Calculated properties

r2SCAN+rVV10 gives Zr8Zn (#189) a V/N of 22.1 Å³/atom.

r²SCAN predicts that Li3PdSi (#194) has a heat of formation of -0.43 eV atom⁻¹.

r2SCAN+D4 predicts that tellurium(I) iodide (TeI) (#12) has a ρ of 4.67 g/cm³ and an energy relative to competing phases of 106 meV per atom. Experiment gives TeI (β, C2/m) a density of 5.56 g/cm³ (single crystal, X-ray density, X-ray diffraction).

DD-r2SCANH with spin-orbit coupling gives MgSb2O4 (#135) a calculated energy band gap of 4.24 eV.

r2SCAN+rVV10 predicts that Li2GeSiO5 (#1) has a V/N of 11.8 Å³/atom.

r2SCAN+rVV10 predicts that Cs2Bi2ZnS5 (#62) (remark: without LO-TO splitting) has a maximum zone-center phonon frequency (no LO-TO splitting) of 296 cm⁻¹.

PBEsol gives Na2Pt2B (P4/mbm) (wavelength: 633, thickness: 10) a minimum plasma energy over polarizations of 3.88 eV, a middle principal plasma frequency normalised by the highest of 1, a photon-energy span of the optically clear window above the lowest-lying plasmon mode of 0.16 eV, a reflectance R at λ = 633 nm of 24 %, a −ε_1/ε_2 at 633 nm of 0.00 and a L* colour parameter of 60.

r2SCAN+rVV10 gives MoO3·H2O (#40) a net magnetic moment μ of 0.00 Bohr magnetons per atom.